Calculated properties

r2SCAN gives C on O's site next to a vacancy of O in alpha-quartz SiO2 (P3221) (net spin 1 μB at charge +1 and 2 μB at charge 0) (remark: the spin is unsure; a lower electronic state was found; such energies were too low in their lab check) a vertical emission energy for radiative capture of an electron by the defect in charge state +1 of 1.05 eV, a vertical defect-to-conduction-band transition energy, initial charge 0 of 5.90 eV, a photon energy of vertical emission on hole capture at charge 0, if radiative of 0.71 eV and a vertical optical transition energy for hole ionization at q = +1 of 5.55 eV.

HSE06 on r2SCAN geometries gives the recoil ejection of HfF from the surface of amorphous HfO2 with 6.7 OH per 100 Å², then with 6.7 OH per 100 Å² replaced by F (kick along the outward normal to the group HfF as a whole with ligands that it shared with its neighbours, which has 4 Hf-O, 2 Hf-F and 1 F-Hf bonds to the surface and whose Hf lies 3.49 Å below the highest atom, 1.19 nm² cell at 0 K) (remark: not checked against measurements; a learned potential made the glass) a neutral HfF removal energy at frozen geometry of 21.65 eV.

r2SCAN+rVV10 predicts that the band of the antisymmetric Si-H stretch of SiH3 bonded to Si (one mode per cell) at the reacting site after the step SiH3Cl(g) → SiH3* + Cl* (at two bonded surface atoms (bare Si and bare Si)) on Si(110) surface with all other sites capped by H (1.3 nm² cell) (remark: not checked against measurements; the product may have lower forms) has an IR band intensity per simulation cell (electric field along the surface normal) of 6.0 km/mol.